Simulation summary

compound & system & method & remark & base-10 logarithm of the defect diffusivity in cm²/s at 100 °C, Fermi energy at the conduction band edge, with trapping at charge -1 & base-10 logarithm of the defect diffusivity in cm²/s at 200 °C, Fermi energy at the conduction band edge, with trapping at charge -1 & base-10 logarithm of the defect diffusivity in cm²/s at 300 °C, Fermi energy at the conduction band edge, with trapping at charge -1 & base-10 logarithm of the defect diffusivity in cm²/s at 400 °C, Fermi energy at the conduction band edge, with trapping at charge -1 \\
\hline
H interstitial in low-density amorphous InGaZnO$_4$ (5.24 g/cm³) & number of atoms: 168, sample index: 3 & HISS + transition-state theory with r2SCAN prefactors & a learned potential made the glass; the activation energy is too high, to judge by measurements & -21.6 & -17.3 & -14.6 & -12.6 \\